Calculations on the etch reaction ScF3(s) + CO(g) → ScF3(CO)(g) of crystalline ScF₃ in Pm-3m with ωB97M-V//r2SCAN+rVV10 (remark: only r2SCAN+rVV10 has a lab check's verdict) yield a ΔE_overall per atom removed of 3.22 eV.